Crystal  Symmetry  System  measured  Method  Remark  Result
Ta₂W₃N₅  No. 187  +1.6% (0001) biaxial strain  -  DFT (PBE)  -  lattice constant a 2.955 Å; lattice constant c 14.34 Å; density 15.07 g/cm³; mean distance to the nearest neighbour 2.219 Å; shortest distance from Ta to its first shell of neighbours 2.231 Å; longest distance from Ta to its first shell of neighbours 2.239 Å
Hf₃Zr₂CN₄  No. 160  -1% (101̄0) biaxial strain  -  DFT (PBE)  -  calculated band gap 0.0 eV
BaSrIn₂As₂  No. 6  -  -  DFT (PBEsol)  -  volume 30 Å³/atom
perovskite SrTaNO₂  -  -  optical gap 2.1 eV (perovskite, powder, 298 K, diffuse reflectance onset)  HSE06@PBE  -  calculated band gap 2.2 eV
GaAl₂F₉  No. 123  -  -  HSE06@PBE  -  calculated band gap 7.9 eV
In₂AuCl₃  No. 164  -  -  DFT (PBEsol)  -  electron effective mass 0.30 m_e
Co₃Cu  No. 187  -  -  DFT (r2SCAN)  -  density of states within about 0.2 eV of the Fermi level 0.892 states/eV per atom; mean Fermi velocity 2.923 10⁵ m/s; spin polarisation near the Fermi level -70.69 %; largest spin moment on one atom 1.857 μB
In₃GaSe₄  No. 97  (110) biaxial strain, ε∥ = +2.4%, ε⊥ = 0  -  PET-MAD-S 1.6 (machine-learned potential)  -  energy relative to the unstrained cell 6.658 meV/atom; mean in-plane stress, positive in tension 1.545 GPa
AgPt₂ScO₄  No. 71  -  -  DFT (PBEsol)  -  density 10.53 g/cm³; mean distance to the nearest neighbour 2.024 Å; lattice constant a 3.861 Å; lattice constant b 3.946 Å; lattice constant c 12.56 Å; mean distance from the Sc site to its 8 nearest neighbours 2.291 Å
PbSi₄C₅  No. 160  -  -  GFN1-xTB (tight binding)  -  volume 12 Å³/atom
TaNbP2  C2  -0.5% biaxial strain in the (010) plane  -  DFT (PBE)  -  volume 16 Å³/atom
InGaS₂  -  nanosheet  -  rSCAN  doubtful  hole mass (harmonic mean over directions) 2.902 m_e
Si₅CGe₄  No. 119  -  -  vdW-DF-C09  -  density of states within about 0.2 eV of the Fermi level 0.068 states/eV per atom
Nb4N5  I4/m  -  -  PET-OMat-S (machine-learned potential)  -  formation energy -1.0 eV/atom
Ti₄W₃IrSi₈  No. 6  +3% strain along the [010] axis, no transverse cell relaxation  -  DFT (PBE)  -  calculated band gap 0.0 eV
Hf₂ZrSiO₈  No. 38  in the Hf₂ZrTiO₈ lattice  -  DFT (PBEsol)  -  mean distance to the nearest neighbour 1.947 Å; mean distance from the Si site to its 4 nearest neighbours 1.859 Å
WMoTe4  P-6m2  -  -  GW (G0W0 from PBE)  -  calculated band gap 1.0 eV
SnPtS₄  No. 12  +3% (001) biaxial strain  -  PBE+D3(BJ)  -  volume 21 Å³/atom
PbAlS2F  P4/mmm  -  -  HSE06@PBE  -  calculated smallest direct gap 1.305 eV
Ba₃ZrSn₂O₉  No. 47  in the Pb₃ZrSn₂O₉ lattice  -  HSE06@PBE  -  calculated smallest direct gap 3.780 eV
CdZnSe2  P3m1  +1.5% uniaxial strain along [0001], other dimensions held  -  DFT (PBEsol)  -  mean distance to the nearest neighbour 2.507 Å; shortest distance from Se to its first shell of neighbours 2.457 Å; longest distance from Se to its first shell of neighbours 2.647 Å
PbZrO₃  No. 99  -2% (001) biaxial strain  -  r²SCAN+rVV10  -  electron effective mass 0.33 m_e
WMoO₆  No. 129  -3% (001) biaxial strain  -  DFT (PBEsol)  -  lattice constant a 5.143 Å; lattice constant c 8.269 Å; density 5.705 g/cm³; mean distance to the nearest neighbour 1.790 Å; shortest distance from O to its first shell of neighbours 1.712 Å; longest distance from O to its first shell of neighbours 1.869 Å
InGaSeTe  No. 187  -  -  PBE+D3(BJ)  -  volume 30 Å³/atom